Simulation summary

## AlTi$_{3}$ (space group No. 194), biaxially strained by -1.2% in the (10$\bar{1}$0) plane
EAM (force field) results
E$_{strained}$ − E$_{unstrained}$: 3.507 meV per atom
average in-plane stress (tensile positive): -2.772 GPa

## Ni$_{3}$V (space group No. 194)
DFT-r2SCAN results
mean density of states in a window of roughly ±0.2 eV centred on E$_{F}$: 0.810 states/eV per atom

## SnS$_{2}$ (space group No. 227)
PBEsol+D3 results
calculated energy gap: 1.2 eV
measured: SnS2 (P-3m1): band gap = 2.1 eV (n-type)

## AlRu$_{2}$Ta$_{2}$ (space group No. 127)
MACE-MPA-0 (machine-learned potential) results
V/N: 17 Å3/atom

## Co$_{4}$FeNi$_{5}$ (space group No. 123)
SOGGA results
net magnetization: 1.3 μB/atom

## In$_{3}$Ag$_{13}$ (space group No. 38), uniaxially strained by -1% along [100]
DFT-PBEsol results
V/N: 17 Å3/atom

## Zr$_{2}$LaMg$_{3}$ (space group No. 123)
DFT (LDA) results
remark: doubtful: it includes the strain energy of another functional's geometry
formation energy from the elements: 0.1 eV atom⁻¹

## Al$_{2}$PtIrMg$_{4}$ (space group No. 187)
WC results
calculated energy gap: 0.0 eV

## TiCsSe$_{2}$ (space group No. 15)
PBEsol+DMFT results
maximum dynamically screened moment of a d shell in the paramagnetic state: 0.712 μ_B
largest equal-time local magnetic moment of any d shell: 1.577 μ_B
mass enhancement m*/m: 2.264

## FeF$_{2}$ (space group No. 139)
TM results
maximum atom-resolved spin moment: 3.650 μ_B
measured: FeF2 (P42/mnm): ordered moment = 4 μB (for Fe, 23 K)

## Cs2FeF6 (space group P-3m1), no spin
DFT-PBEsol results
mean density of states in a window of roughly ±0.4 eV centred on E$_{F}$: 0.926 states/eV per atom

## Ga$_{3}$Ni$_{4}$Ca (space group No. 166)
DFT-r2SCAN results
V/N: 15 Å3/atom